formula	space group	case	theory	remark	result
cubic InP(110) on a cubic SrZrO3(110) substrate	-	-	r2SCAN+rVV10	-	work of separation (WoS) 1.33 J/m2; minimum atom–atom distance between film and substrate 2.13 Å; interface dipole potential step ΔV 1.35 eV
Ge/Cd0.25Mg0.75S interface, pseudomorphic on GaAs(110)	-	-	HSE06 + SOC	this method failed a lab check: barrier for electrons	CBM of Cd0.25Mg0.75S relative to Ge 0.118 eV
cubic CaO(100) on rhombohedral NaErS2(10-14)	-	-	r2SCAN+rVV10 with HSE06 band edges	4f levels left out	VBM of CaO relative to NaErS2 -1.73 eV; CBM of CaO relative to NaErS2 0.442 eV
P63/mmc Ta2AlC(0001) on Fm-3m Li3Sb(110), fit 3	-	-	r2SCAN+rVV10	-	minimum atom–atom distance between film and substrate 2.77 Å; interface dipole potential step ΔV 1.73 eV
cubic Pt(100) on a tetragonal LaOBr(001) substrate	-	-	r2SCAN+rVV10	-	minimum atom–atom distance between film and substrate 2.60 Å; interface dipole potential step ΔV 1.20 eV
orthorhombic Lu2Hf4Ga3N3	Cmcm	(0 1 0)-oriented surface	r²SCAN	-	surface energy per unit area 1.61 J/m2
CuAu(101)–MgTiO3(10−14) (ilmenite structure) interface	-	-	r2SCAN+rVV10 with HSE06 band edges	-	Schottky barrier to the conduction band 1.51 eV
P-3m1 ZrS2(0001) on C2/m AlNbO4(001)	-	-	r2SCAN+rVV10 with HSE06 band edges	-	VBM of ZrS2 relative to AlNbO4 1.44 eV; CBM of ZrS2 relative to AlNbO4 -2.00 eV
orthorhombic Ta2N3Cl	Fmmm	(0 0 1)-oriented surface	r²SCAN	-	ionization potential (IP) 6.83 eV
tetragonal YPa2C3	I4/mmm	-	r²SCAN	-	formation energy per atom -0.54 eV/atom
Fm-3m BaF2(110) on R-3m B6As(10-11)	-	-	r2SCAN+rVV10 with HSE06 band edges	-	VBM of BaF2 relative to B6As -1.54 eV; CBM of BaF2 relative to B6As 3.90 eV
TiO2(112) [I4_1/amd] on tetragonal BiOCl(001)	-	-	r2SCAN+rVV10 with HSE06 band edges	-	VBM of TiO2 relative to BiOCl -0.309 eV; CBM of TiO2 relative to BiOCl -0.0800 eV
Fm-3m BaF2(111) on P42/nmc ZrO2(001), fit 3	-	-	r2SCAN+rVV10 with HSE06 band edges	-	VBM of BaF2 relative to ZrO2 -2.58 eV; CBM of BaF2 relative to ZrO2 0.563 eV
copper containing dissolved iodine at 750 kelvin	-	-	r²SCAN	-	Gibbs free energy of grain boundary segregation -1.24 eV; ΔE_seg (deepest site) -1.49 eV; change in crystal volume due to one solute atom 16.4 Å3
Fm-3m PbF2(111) on Fm-3m PbSe(111), fit 2	-	-	r2SCAN+rVV10 with HSE06 band edges	-	VBM of PbF2 relative to PbSe -3.35 eV; CBM of PbF2 relative to PbSe 1.77 eV
cubic LaPt2(110)/cubic K2Se(110), fit 2	-	-	r2SCAN+rVV10 with HSE06 band edges	this method failed a lab check: a barrier's change between two metals on one substrate	Schottky barrier to the conduction band 0.327 eV; Schottky barrier to the valence band 2.63 eV